Computed values

rhombohedral K2Mn(SeO3)2 (R-3m) by r²SCAN+U -> highest phonon frequency ω_max 822 cm^-1, frequency of the uppermost LO branch as q → 0 819 cm^-1, ⟨ωph⟩ 301 cm^-1, Debye characteristic temperature from the first moment of the phonon spectrum 578 K, maximum phonon gap 217 cm^-1, zero-point energy correction 56.1 meV atom⁻¹
Hg2GeSiAs4 (I-4) by r²SCAN+rVV10 -> ⟨ωph⟩ 167 cm^-1, Debye characteristic temperature from the first moment of the phonon spectrum 321 K, maximum phonon gap 96 cm^-1, zero-point energy correction 31.1 meV atom⁻¹, specific heat at constant volume at 298 K 0.232 kJ/(kg K)
Cu2CdGeS4 (I-42m) by r2SCAN -> Fröhlich effective mass for holes 0.86 m_e, Fröhlich effective mass for electrons 0.14 m_e
tetragonal ordered Mg0.25Zn0.75Te (I-42m) by r²SCAN and r²SCAN+rVV10 -> max. EO coefficient rij 3.65 pm/V, maximum n³r 67.6 pm/V, largest n³r divided by the dielectric constant along the field 7.12 pm/V
monoclinic Ag4HgGe2S7 (Cc), hole transport by r²SCAN + SOC (remark: The undoped crystal's own electrons and holes change the coefficient by 10 μV/K or more up to 10¹⁹ per cm³ at 900 K, and the second set's often at heavier doping and lower temperature too. Those values, of which some even have their sign reversed, hang on the gap, and on giving electrons and holes the same relaxation time. r2SCAN usually makes a gap too narrow. HSE06 gives these bands a gap of 1.62 eV) -> Seebeck coefficient α for a doping density of 1e+18/cm³ at 600 K 659 μV K⁻¹, Seebeck coefficient α for a doping density of 1e+19/cm³ at 600 K 462 μV K⁻¹, Seebeck coefficient α for a doping density of 1e+20/cm³ at 600 K 265 μV K⁻¹, Seebeck coefficient α for a doping density of 1e+21/cm³ at 600 K 82 μV K⁻¹
half-Heusler TaCoSn, at 600 K by r2SCAN -> 50% quantile of the κL-weighted phonon frequency distribution 88 cm^-1, 90% quantile of the κL-weighted phonon frequency distribution 160 cm^-1
Rb2KBiF6 (Fm-3m), holes by HSE06 + SOC -> Seebeck coefficient α for a doping density of 1e+18/cm³ at 900 K 786 μV K⁻¹, Seebeck coefficient α for a doping density of 1e+19/cm³ at 900 K 588 μV K⁻¹, Seebeck coefficient α for a doping density of 1e+20/cm³ at 900 K 389 μV K⁻¹, Seebeck coefficient α for a doping density of 1e+21/cm³ at 900 K 185 μV K⁻¹
BaSr2MoN4 (Pmn21) by r2SCAN -> highest infrared-active longitudinal optical mode frequency 849 cm^-1